{"formula": "AgSbTe", "sg": "P2_1/c", "xc": "r2SCAN+rVV10", "volume [Å³ per atom]": 27.8}